Calculated properties

the gas-phase dissociation SiMe3(NHSiMe3) → SiMe3 + NHSiMe3 was studied in CCSD(T)//ωB97X-D3(BJ) (remark: not checked against measurements), where its bond dissociation energy at 0 K equals 5.01 eV.
the gas-phase dissociation Zr(NCO)(OMe)3 → Zr(NCO)(OMe)2 + OCH3 was studied in B2GP-PLYP-D3(BJ)//ωB97X-D3(BJ) (remark: not checked against measurements), where its bond dissociation energy at 0 K equals 5.00 eV.
the gas-phase dissociation InH(NMe3) → InH + NMe3 was studied in B2GP-PLYP-D3(BJ)//ωB97X-D3(BJ) (remark: not checked against measurements), where its bond dissociation energy at 0 K equals 0.60 eV.
Within r2SCAN-D4//ωB97X-D3(BJ), the gas-phase bond fission of GeCl3(NCO) yielding GeCl2(NCO) + Cl (remark: not checked against measurements) is found to have a bond dissociation energy at 0 K of 3.75 eV.
Within CCSD(T)//ωB97X-D3(BJ), the gas-phase dissociation BMeCl2 → BCl2 + CH3 (remark: not checked against measurements) is found to have a bond dissociation energy at 0 K of 4.49 eV.
Within r2SCAN-D4//ωB97X-D3(BJ), the gas-phase dissociation GeMe2Cl → GeMe2 + Cl (remark: not checked against measurements; a structure keeps a stray imaginary mode) is found to have a bond dissociation energy at 0 K of 3.36 eV.
Within PBE0-D3(BJ)//ωB97X-D3(BJ), the gas-phase bond fission of CCl2BrI yielding CClBrI + Cl (remark: not checked against measurements) is found to have a bond dissociation energy at 0 K of 2.76 eV.
Within ωB97M-V//ωB97X-D3(BJ), the gas-phase bond fission of CrOBr2 yielding CrBr2 + O (remark: not checked against measurements; unsure, as CCSD(T) disagrees) is found to have a bond dissociation energy at 0 K of 4.33 eV.
Within r2SCAN-D4//ωB97X-D3(BJ), the gas-phase dissociation HfMeCl → HfCl + CH3 (remark: not checked against measurements) is found to have a bond dissociation energy at 0 K of 3.09 eV.
the gas-phase dissociation SnMe2F2 → SnMe2F + F was studied in B2GP-PLYP-D3(BJ)//ωB97X-D3(BJ) (remark: not checked against measurements), where its bond dissociation energy at 0 K equals 5.17 eV.
the gas-phase dissociation IrMeF3 → IrF3 + CH3 was studied in PBE0-D3(BJ)//ωB97X-D3(BJ) (remark: not checked against measurements; a ground state's spin is unsure), where its bond dissociation energy at 0 K equals 2.20 eV.
the gas-phase dissociation TiEtCl3 → TiEtCl2 + Cl was studied in r2SCAN-D4//ωB97X-D3(BJ) (remark: not checked against measurements), where its bond dissociation energy at 0 K equals 4.47 eV.
Within PBE0-D3(BJ)//ωB97X-D3(BJ), the gas-phase dissociation SiH(NsBu2) → Si(NsBu2) + H (remark: not checked against measurements) is found to have a bond dissociation energy at 0 K of 3.07 eV.
Within B2GP-PLYP-D3(BJ)//ωB97X-D3(BJ), the dissociation of gaseous Mo(NH2)4 into Mo(NH2)3 and NH2 (remark: not checked against measurements) is found to have a bond dissociation energy at 0 K of 3.04 eV.
the gas-phase dissociation SiF3(StBu) → SiF3 + StBu was studied in ωB97M-V//ωB97X-D3(BJ) (remark: not checked against measurements), where its bond dissociation energy at 0 K equals 4.14 eV.
Within ωB97M-V//ωB97X-D3(BJ), the gas-phase dissociation Mo(acac) → Mo + acac (acac: acetylacetonato) (remark: not checked against measurements; a ground state's spin is unsure) is found to have a bond dissociation energy at 0 K of 3.13 eV.